DD-PBE0 on HSE06 geometries run on α-gallium mononitride, Nᵢ-Al_Ga, charge +1, spin 1, about Cs symmetry, nucleus: Ga with 4 N at 1.96 Å, 2.92 Å from the atom with the most spin finished: ⁶⁹Ga nuclear quadrupole coupling eQV_zz/h = 2.57 MHz, site spin magnetisation (Voronoi-cell integration) = 0.002 electrons
r2SCAN on HSE06 geometries run on InGaZnO4 [P2/m], Fe on Ga's site, Ga and Zn ordered in rows, charge +1, spin 2, about Cs symmetry, nucleus: Ga with 5 O at 1.87 to 2.15 Å, 3.32 Å from the atom with the most spin, mean of 2 alike (remark: the sign means little, as η is near 1) finished: ⁶⁹Ga nuclear quadrupole coupling eQV_zz/h = -7.82 MHz